## Ga6 O14 Sr5 [P2$_1$/c, no. 14], Si$_{Ga}$, Wyck. 4e, frac. coords 0.39 0.06 0.21, defect's lowest-energy growth limit
r2SCAN with HSE06 band edges results
defect formation energy E^f for a mid-gap Fermi level: -0.24 eV